DFT results

| compound | space group | case | method | result |
|---|---|---|---|---|
| Na<sub>2</sub>SrAl<sub>4</sub>Si<sub>4</sub>O<sub>16</sub> | Iba2 | - | r²SCAN | nearest neighbours (Si–O) 1.61 Å; nearest neighbours (Al–O) 1.72 Å; nearest neighbours (Na–O) 2.33 Å; nearest neighbours (Sr–O) 2.67 Å |
| CePaN<sub>2</sub>Te | I4mm | - | r²SCAN | mean Bader basin volume (Ce) 19.4 Å³; mean Bader basin volume (Pa) 18.9 Å³; mean Bader basin volume (N) 13.1 Å³; mean Bader basin volume (Te) 38.4 Å³ |
| Y<sub>2</sub>PdGeSi | C2/m | - | r²SCAN | magnetisation 0.065 T; spin polarisation at Fermi level 25 % |
| La<sub>8</sub>IrPt<sub>3</sub>Te<sub>4</sub> | R-3m | - | r²SCAN+rVV10 | volume 31 Å³/atom |
| C<sub>22</sub>H<sub>18</sub>N<sub>4</sub>O<sub>6</sub> | P-1 | - | HSE06 | theoretical least direct gap 3.13 eV; theoretical band gap with spin-orbit coupling 2.87 eV |
| Ce2Co15Al2 | R-3m | - | r²SCAN | magnetisation 1.02 T; spin polarisation at Fermi level -52 % |
| Mg<sub>2</sub>IrAu | P4/mmm | Ir-193 Mossbauer data | r²SCAN | isomer shift against Ir metal (Ir) -0.43 mm/s |
| Ti<sub>3</sub>AlN | Cmcm | - | r²SCAN | volume 14 Å³/atom |
| wolframite InTaO4 | P2/c | - | HSE06 | theoretical band gap 5.3 eV |
| HgVCl<sub>2</sub> | P-3m1 | - | r²SCAN+U+rVV10 | sizes of spin moments (with spin-orbit coupling, V) 2.46 μB |
| Ag<sub>2</sub>Cd<sub>3</sub>(P<sub>2</sub>O<sub>7</sub>)<sub>2</sub> | P-1 | - | r²SCAN | nearest neighbours (P–O) 1.51 Å; nearest neighbours (Cd–O) 2.27 Å; nearest neighbours (Ag–O) 2.34 Å |
| KGdAuSe<sub>3</sub> | Cmcm | - | r²SCAN+rVV10 | theoretical band gap with spin-orbit coupling 0.00 eV |
| CdC2O4 | P21/c | - | r²SCAN | mean electron mass 4.60 m_e |
| Na<sub>4</sub>PtSc<sub>3</sub>O<sub>8</sub> | C2/m | - | r²SCAN shifted to the HSE06 gap | refractive index at long wavelengths 2.00; electronic permittivity 4.02; refractive index at 589 nm 2.10; birefringence at long wavelengths 0.197; birefringence at 589 nm 0.299; onset of direct absorption at 1 per μm 2.45 eV |
| Ti2NiCu | P4/mmm | - | r²SCAN | volume 14 Å³/atom |
| BiIn<sub>2</sub>GaS<sub>6</sub> | P2<sub>1</sub>/m | - | r²SCAN+rVV10 | mean Bader charge (Bi) 1.36 e; mean Bader charge (In) 1.45 e; mean Bader charge (Ga) 1.32 e; mean Bader charge (S) -0.93 e |
| WMnIr<sub>2</sub> | I4/mmm | - | r²SCAN | permittivity at 633 nm (ε1) 12; permittivity at 633 nm (ε2) 32 |
| MgIr2Al | Fm-3m | - | r²SCAN | volume 14 Å³/atom |
| Y<sub>5</sub>Mg<sub>4</sub>Ru<sub>4</sub> | I4/m | - | r²SCAN | electrons per atom (filled shells, Y 4d) 2.1; band centre from the Fermi level (filled shells, Y 4d) -1.88 eV; electrons per atom (filled shells, Ru 4d) 7.8; band centre from the Fermi level (filled shells, Ru 4d) -1.62 eV |
| CuInPuS<sub>3</sub> | Cmcm | - | HSE06 | theoretical band gap 0.6 eV |
| C16H20N4O4 | P-1 | - | HSE06 | theoretical band gap 4.4 eV |
| BaAuAs | P63/mmc | - | HSE06 | theoretical band gap 0.0 eV |
| HfMnAu<sub>4</sub> | C2/m | - | r²SCAN | magnetisation 0.49 T; spin polarisation at Fermi level 23 % |
| VCo3In2 | P4/mmm | - | r²SCAN | mean interband ε2 from 800 to 2500 nm 35 |